Computed values

bare TiN(100), reaction Si2Cl6 → Si(SiCl3)Cl2* + Cl*, 1.16 nm² cell, gas at 10 Pa by transition-state theory on r2SCAN+rVV10 (remark: this method missed its lab check on sticking probabilities; a lower path may exist; an unconfirmed saddle; the adsorbed molecule has a nearly broken bond; the product can fall back, so it assumes a further step that takes 1 s; the product is barely a minimum; with estimated vibrations) → log10 of the site-normalised net rate (s⁻¹) at 150 °C, parallel reactions not considered -1.8, log10 of the site-normalised net rate (s⁻¹) at 250 °C, parallel reactions not considered -1.5, log10 of the site-normalised net rate (s⁻¹) at 350 °C, parallel reactions not considered -1.3, log10 of the site-normalised net rate (s⁻¹) at 450 °C, parallel reactions not considered -1.2